DFT results

compound  space group  functional  result
CuMnCr4S8  F-43m  DFT (r2SCAN)  net spin moment 1.14 μB per atom
Sr8P5F  I-4  HSE06 with spin–orbit coupling  intrinsic S at T = 900 K (DOS scattering model) -870 uV/K